Calculated properties

PBEsol ΔSCF on r2SCAN+rVV10 geometries predicts that a surface O atom (bonded to 3 Al, and to B of the adsorbate; 0.1 Å above the adsorbate-free surface's top heavy atom) beside intact adsorbed BF3 on bare α-Al2O3(0001) (coverage 0.73 per nm²) (remark: its lab check passed, but had no case like this; partly dissociated, with a bond stretched by over 18%) has a core-level O 1s binding energy (from the vacuum level of the adsorbate-free surface, calibrated to one measured line) of 537.32 eV and a core-level O 1s binding-energy shift (relative to the substrate's own line) of 1.85 eV.
r2SCAN ΔSCF on r2SCAN+rVV10 geometries predicts that an O atom (bonded to H and C, and to Al of the surface) of intact adsorbed iPrOH on bare AlN(10-10) (coverage 1.08 per nm²) (remark: its lab check passed, but had no case like this; at best metastable, as a reacted form is lower) has a core-level O 1s binding energy (from the vacuum level of the adsorbate-free surface, calibrated to one measured line) of 539.48 eV.
PBEsol ΔSCF on r2SCAN+rVV10 geometries predicts that a surface O atom (bonded to Si, and to W of the adsorbate; accepting an H bond from O; 0.6 Å below the adsorbate-free surface's top heavy atom) beside the adsorbed product of the step O-H* + O-W(NtBu)2(NMe2)* → (O)2W(NtBu)2* + HNMe2 (earlier: W(NtBu)2(NMe2)2 binds at O-H and loses NMe2 as HNMe2) on a-SiO2 functionalized with OH at 4.1 groups/nm² (surface coverage 0.69 nm⁻²) (remark: its lab check passed, but had no case like this; one small patch, and a learned potential made the glass; the surface is metastable, as it has a lower form; the product may have lower forms) has a core-level O 1s binding energy (from the vacuum level of the adsorbate-free surface, calibrated to one measured line) of 537.55 eV and a core-level O 1s binding-energy shift (relative to the substrate's own line) of -0.62 eV.
HSE06 ΔSCF on r2SCAN+rVV10 geometries predicts that an O atom (in C8H13HfO; bonded to C and Hf, and to Hf of the surface) of the adsorbed product of the step O-H* + Hf(MeCp)2Me(OMe) → O-Hf(MeCp)Me(OMe)* + MeCpH on hydroxylated monoclinic HfO2(-111) surface (2.3 terminal OH/nm², 2.3 bridging OH/nm²) (surface coverage 0.76 nm⁻²) (remark: its lab check passed, but had no case like this; the product may have lower forms) has a core-level O 1s binding energy (from the vacuum level of the adsorbate-free surface, calibrated to one measured line) of 536.94 eV and a core-level O 1s binding-energy shift (relative to the substrate's own line) of 1.74 eV.
HSE06 ΔSCF on r2SCAN+rVV10 geometries predicts that a surface O atom (bonded to 2 La, and to Zr of the adsorbate; level with the adsorbate-free surface's top heavy atom) beside the adsorbed product of the step O-H* + ZrCp(NMe2)3 → O-Zr(C5H5)(NMe2)2* + HNMe2 on La2O3(0001) (hexagonal, hydroxylated, 10.0 OH/nm²) (surface coverage 0.83 nm⁻²) (remark: its lab check passed, but had no case like this; one of several forms of this termination; the surface is metastable, as it has a lower form; the product may have lower forms; a little less sure, as it converged slowly) has a core-level O 1s binding energy (from the vacuum level of the adsorbate-free surface, calibrated to one measured line) of 532.63 eV.
r2SCAN ΔSCF on r2SCAN+rVV10 geometries gives a surface O atom (bonded to 3 Ru, and to Hf of the adsorbate; 0.2 Å above the adsorbate-free surface's top heavy atom) beside intact adsorbed HfCl4 on Ru(0001) with one hcp-bound O atom per four top-layer Ru atoms (2×2 periodicity) (surface coverage 0.99 nm⁻²) (remark: its lab check passed, but had no case like this) a core-level O 1s binding energy (from the Fermi level, calibrated to one measured line) of 530.77 eV.
RPBE ΔSCF on r2SCAN+rVV10 geometries gives an O atom (bonded to C; O-C 1.14 Å; one of 2 alike) of intact adsorbed Co(CO)3(NO) on pristine (010) facet of Pnma NiSi (smallest lattice constant b) (surface coverage 0.89 nm⁻²) (remark: its lab check passed, but had no case like this; the thin slab distorts; the surface is metastable, as it has a lower form; partly dissociated, with a bond stretched by over 18%; a bond of the surface opens) a core-level O 1s binding energy (from the Fermi level, calibrated to one measured line) of 532.66 eV.
RPBE ΔSCF on r2SCAN+rVV10 geometries gives an O atom (bonded to C, and to 2 Mo of the surface) of intact adsorbed acetic acid on Mo(110)-(2×1)-O (θ = 1/2, 3-fold hollow sites) (surface coverage 0.89 nm⁻²) a core-level O 1s binding energy (from the Fermi level, calibrated to one measured line) of 532.81 eV.
PBEsol ΔSCF on r2SCAN+rVV10 geometries gives a surface O atom (bonded to 3 Ga; 1.6 Å below the surface's top heavy atom; one of 4 alike) of fluorinated β-Ga2O3(010), with 2.9 terminal F and 8.7 bridging F per nm² (remark: its lab check passed, but had no case like this; the surface is metastable, as it has a lower form) a core-level O 1s binding energy (from the vacuum level, calibrated to one measured line) of 537.57 eV and a core-level O 1s binding-energy shift (relative to the substrate's own line) of -0.33 eV.
RPBE ΔSCF on r2SCAN+rVV10 geometries gives a surface O atom (bonded to Ir, and to Ta of the adsorbate; 0.8 Å above the adsorbate-free surface's top heavy atom) beside reacted TaCl5 (split into Cl4Ta (on Ir and O) and Cl (on Ir)) on (111) surface of iridium with 25% of its fcc hollows occupied by oxygen in a 2×2 superstructure (surface coverage 0.98 nm⁻²) (remark: its lab check passed, but had no case like this; other products may be lower) a core-level O 1s binding energy (from the Fermi level, calibrated to one measured line) of 529.74 eV.
RPBE ΔSCF on r2SCAN+rVV10 geometries predicts that an O atom (bonded to C and Hf) of intact adsorbed Hf(OMe)4 on bare W(110) (coverage 0.88 per nm²) (remark: its lab check passed, but had no case like this) has a core-level O 1s binding energy (from the Fermi level, calibrated to one measured line) of 531.45 eV.
LAK ΔSCF on r2SCAN geometries predicts that an O atom (bonded to 3 Al at 1.78 to 1.97 Å and 1 Ru at 2.22 Å; 2.2 Å into the amorphous Al2O3 from the electrode's outer plane) in a stack of a-Al2O3 with Ru(0001) top and bottom electrodes (remark: atoms' shifts narrowly missed their lab check; one small model of the interface; the stack has a lower, rebuilt form; the oxide's binding energies are probably too high) has a core-level O 1s binding energy (from the Fermi level, calibrated to one measured line) of 531.03 eV.
LAK ΔSCF on r2SCAN geometries predicts that an O atom (bonded to 2 Ti at 1.93 to 2.14 Å and 2 Hf at 2.13 to 2.46 Å; 4.6 Å from the defect's centre; 1.9 Å into the monoclinic HfO2(010) from the electrode's outer plane) at an O vacancy (2.1 Å into the monoclinic HfO2(010) from the electrode's outer plane) in a stack of monoclinic HfO2(010) between TiN(001) electrodes with 7.5 more O per nm² (remark: atoms' shifts narrowly missed their lab check; one small model of the interface; includes a wider rearrangement of the stack; the oxide's binding energies are probably too high) has a core-level O 1s binding energy (from the Fermi level, calibrated to one measured line) of 530.31 eV.
r2SCAN ΔSCF predicts that an O atom (bonded to 2 Zr at 2.02 to 2.04 Å and 1 W at 2.17 Å; 2.7 Å from the defect's centre; 2.1 Å into the orthorhombic Hf0.5Zr0.5O2 from the electrode's outer plane that the polarization points towards) at Cl on O's site (1.5 Å into the orthorhombic Hf0.5Zr0.5O2 from the electrode's outer plane that the polarization points towards) in a stack of orthorhombic Hf0.5Zr0.5O2 between W(001) electrodes with 6.0 more O per nm² (remark: atoms' shifts narrowly missed their lab check; one small model of the interface; the stack has a lower, rebuilt form; includes a wider rearrangement of the stack; the oxide's binding energies are probably too high) has a core-level O 1s binding energy (from the Fermi level, calibrated to one measured line) of 530.39 eV.
HSE06 ΔSCF gives the mean line of the regular O atoms inside the amorphous Hf0.5Zr0.5O2 in a stack of (001) silicon with Hf0.5Zr0.5O2 over an interlayer of SiO2 (remark: one small model of the interface; includes this model's interface dipole) a core-level O 1s binding energy (from the valence band maximum of Si, calibrated to one measured line) of 530.52 eV.
PBEsol ΔSCF on r2SCAN+rVV10 geometries predicts that a surface O atom (bonded to Ga, and to Ti of the adsorbate; 0.5 Å below the adsorbate-free surface's top heavy atom) beside the adsorbed product of the step O-H* + TiCl4 → O-TiCl3* + HCl on a-InGaZnO4 functionalized with OH at 6.9 groups/nm² (surface coverage 0.86 nm⁻²) (remark: its lab check passed, but had no case like this; one small patch, and a learned potential made the glass; the surface is metastable, as it has a lower form; the product may have lower forms) has a core-level O 1s binding energy (from the vacuum level of the adsorbate-free surface, calibrated to one measured line) of 535.85 eV and a core-level O 1s binding-energy shift (relative to the substrate's own line) of 1.20 eV.
PBEsol ΔSCF on r2SCAN+rVV10 geometries gives an O atom (in CHO2; bonded to C, and to Ti of the surface; one of 2 alike) of reacted HCOOH (split into CHO2 (on Ti) and H (on N)) on bare TiN(100) (coverage 0.86 per nm²) (remark: its lab check passed, but had no case like this; other products may be lower) a core-level O 1s binding energy (from the Fermi level, calibrated to one measured line) of 532.18 eV.
r2SCAN ΔSCF on r2SCAN+rVV10 geometries gives an O atom (in O2; bonded to O, and to 2 Cu of the surface) of reacted O3 (split into O2 (on Cu) and O (on Cu)) on clean Cu(111) surface (surface coverage 1.14 nm⁻²) (remark: other products may be lower) a core-level O 1s binding energy (from the Fermi level, calibrated to one measured line) of 530.38 eV.
PBEsol ΔSCF on r2SCAN+rVV10 geometries predicts that a surface O atom (bonded to 3 Sn, and to Mo of the adsorbate; 1.5 Å below the adsorbate-free surface's top heavy atom) beside the adsorbed product of the step MoO2Cl2 → MoO2Cl* + Cl* on bare (110)-oriented surface of rutile-structured SnO2 (surface coverage 0.78 nm⁻²) (remark: its lab check passed, but had no case like this; the product may have lower forms) has a core-level O 1s binding energy (from the vacuum level of the adsorbate-free surface, calibrated to one measured line) of 537.08 eV and a core-level O 1s binding-energy shift (relative to the substrate's own line) of 0.25 eV.
PBEsol ΔSCF on r2SCAN geometries gives an O atom (bonded to 2 Hf at 1.96 to 2.03 Å with an angle of 112°; 4.9 Å into the amorphous HfO2 from the electrode's outer plane) in a stack of a-HfO2 with Ru(0001) top and bottom electrodes (remark: atoms' shifts narrowly missed their lab check; one small model of the interface; the stack has a lower, rebuilt form; the oxide's binding energies are probably too high) a core-level O 1s binding energy (from the Fermi level, calibrated to one measured line) of 529.57 eV.
PBEsol ΔSCF on r2SCAN+rVV10 geometries predicts that a surface O atom (bonded to Zr, and to Zr of the adsorbate; accepting an H bond from O; 0.3 Å above the adsorbate-free surface's top heavy atom) beside the adsorbed product of the step O-Zr(C5H5)(NMe2)2* + H2O → O-Zr(C5H5)(NMe2)(OH)* + HNMe2 (earlier: ZrCp(NMe2)3 binds at O-H and loses NMe2 as HNMe2) on hydroxylated m-ZrO2(-111) slab with 4.5 bridge-bonded OH per nm² of surface (surface coverage 0.75 nm⁻²) (remark: its lab check passed, but had no case like this; the product may have lower forms) has a core-level O 1s binding energy (from the vacuum level of the adsorbate-free surface, calibrated to one measured line) of 534.49 eV and a core-level O 1s binding-energy shift (relative to the substrate's own line) of -0.34 eV.
r2SCAN ΔSCF on r2SCAN+rVV10 geometries predicts that a surface O atom (bonded to H and Si, and to O of the adsorbate; donating an H bond to O; level with the adsorbate-free surface's top heavy atom) beside adsorbed atomic O on (0001) surface of 4H-SiC with every top-layer Si atom terminated by a single OH (surface coverage 1.02 nm⁻²) (remark: an idealized termination; at best metastable, as a reacted form is lower; less sure, as electrons probably drifted into a level that the hole pulls down) has a core-level O 1s binding energy (from the vacuum level of the adsorbate-free surface, calibrated to one measured line) of 539.43 eV.